DFT results

Q: What does PET-MAD-S 1.6 (machine-learned potential) give for Y2Sc5GaN8 in P4/mmm (remark: without LO-TO splitting)?
A: The ω_max(Γ) is 642 1/cm.

Q: What does GFN1-xTB (tight binding) give for SnSi2 in I-4m2, no. 119 (remark: without LO-TO splitting)?
A: The ω_max(Γ) is 442 1/cm.